Calculations on the homogeneous gas reaction in which W(CO)5 oxidatively adds PH3 to afford WH(PH2)(CO)5 with ωB97X-D3(BJ) (remark: a species has a lower, rearranged form) yield a distance in the product between the formerly bonded P and H atoms of 4.09 Å, a Mayer bond order of the broken P-H bond in the product of 0.03, a new W–P bond length in the product of 2.59 Å, a MBO(W–P) for the new bond in the product of 0.85, a new W–H bond length in the product of 1.74 Å and a MBO(W–H) for the new bond in the product of 0.69.